| Compound | System | Theory | Remark | Stretching force constant between N and Si (the nearest Si) [eV/Å²] | Stretching force constant between N and Si (the 2nd to 3rd nearest Si) [eV/Å²] |
|---|---|---|---|---|---|
| silicon-I | interstitial N, charge state +1 | DFT (PBEsol) | from a small supercell, whose images affect the defect strongly; rough, as an atom is too loosely held to be harmonic | 21.2 | 12.9 |